ZrSi2(010) grown on cubic ZnS(100), fit 2 by r2SCAN+rVV10 (remark: this method failed a lab check: work of separation) → interfacial work of separation 1.72 J/m^2
K2O(111) grown on Rb2S3(110) by r2SCAN+rVV10 → interfacial work of separation 0.224 J/m^2, shortest interatomic distance across the interface 2.75 Å, interface dipole Δ -0.539 eV
Sr2Ta2O7(010) grown on RbYS2(10-14) by r2SCAN+rVV10 → interfacial work of separation 0.831 J/m^2, shortest interatomic distance across the interface 2.41 Å, interface dipole Δ -0.248 eV
LiF(100) grown on CaF2(110), fit 2 by r2SCAN+rVV10 → interfacial work of separation 0.633 J/m^2, shortest interatomic distance across the interface 2.01 Å, interface dipole Δ 0.478 eV
R-3c Ni3C(10-14) on I41/amd HfSiO4(101) by r2SCAN+rVV10 (remark: this method failed a lab check: work of separation) → interfacial work of separation 2.09 J/m^2
LiI(100) grown on hexagonal CdSe(10-10) by r2SCAN+rVV10 → interfacial work of separation 0.335 J/m^2, shortest interatomic distance across the interface 2.52 Å, interface dipole Δ -0.620 eV
Fm-3m Ir(100) on Fm-3m Cu(100) by r2SCAN+rVV10 → interfacial work of separation 4.38 J/m^2, shortest interatomic distance across the interface 2.41 Å, ΔΦ (Ir relative to Cu) 1.11 eV
Pr2O2S(0001) grown on PbBr2(100), fit 3 by r2SCAN+rVV10 → interfacial work of separation 0.333 J/m^2, shortest interatomic distance across the interface 2.20 Å, interface dipole Δ -0.678 eV